Calculated properties

| Crystal | Symmetry | Method | Remark | Mixing enthalpy with respect to I4/mmm Ba2IrO4 and I4/mmm Sr2IrO4 [meV per atom] |
|---|---|---|---|---|
| BaSrIrO4 | Cmcm, No. 63 | LDA | doubtful: it includes the strain energy of another functional's geometry | 12.47 |